First-principles data

compound	case	method	remark	result
otherwise H-terminated Si(110)	reaction PH3(g) → PH2* + H* (dissociative adsorption) at two bonded surface atoms (bare Si and bare Si), 1.25 nm² simulation cell	transition-state theory on HSE06-D3(BJ)//r2SCAN+rVV10 with a ωB97M-V cluster correction	r2SCAN+rVV10 missed its lab check on barriers	log k (base 10, s⁻¹) referenced to the adsorbed state, T = 800 °C 9.1; log k (base 10, s⁻¹) referenced to the adsorbed state, T = 1000 °C 9.7
otherwise Cl-covered Si(001)-2×1 with rebonded SB steps	reaction Cl* + H* → HCl(g) (recombinative desorption) at two neighbouring rebonded atoms at a step's foot (Si-Cl and Ge-H), 4.73 nm² cell	transition-state theory on HSE06-D3(BJ)//r2SCAN+rVV10 with a CCSD(T) cluster correction	r2SCAN+rVV10 missed its lab check on barriers; the products lie above the transition state; the saddle may be that of another motion	lg(k/s⁻¹) at 400 °C -4.3; lg(k/s⁻¹) at 600 °C 0.0; lg(k/s⁻¹) at 800 °C 2.6; lg(k/s⁻¹) at 1000 °C 4.5
silanol-terminated SiO2(101) in the α-cristobalite structure, α_OH = 4.9 OH/nm² (single silanols only)	reaction O-Si(nPr)Cl2* + H2O → O-Si(nPr)Cl(OH)* + HCl (co-reactant's ligand exchange; following O-H* + Si(nPr)Cl3 → O-Si(nPr)Cl2* + HCl; the grafted Si is bonded to one O of the surface), 1.63 nm² simulation cell	transition-state theory on ωB97M-V//r2SCAN+rVV10	r2SCAN+rVV10 missed its lab check on barriers	log k (base 10, s⁻¹) referenced to the adsorbed state, T = 300 °C 6.3; log k (base 10, s⁻¹) referenced to the adsorbed state, T = 400 °C 7.1